{"formula": "hexagonal K6MnTe4", "sg": "P63mc", "xc": "r²SCAN", "shear strain at maximum shear stress [%]": 30, "ideal strength τ_max for (001)[100] shear [GPa]": 1.88}
{"formula": "Ti6Ga2C", "sg": "P4/mmm", "xc": "r²SCAN", "shear strain at maximum shear stress [%]": 25, "ideal strength τ_max for (001)[100] shear [GPa]": 15.04}
{"formula": "tetragonal Cr5B3", "sg": "I4/mcm", "xc": "r²SCAN", "shear strain at maximum shear stress [%]": 20, "ideal strength τ_max for (001)[100] shear [GPa]": 32.4}
{"formula": "tetragonal CaPt4Si2", "sg": "P42/mnm", "xc": "r²SCAN", "shear strain at maximum shear stress [%]": 15, "ideal strength τ_max for (001)[100] shear [GPa]": 6.4}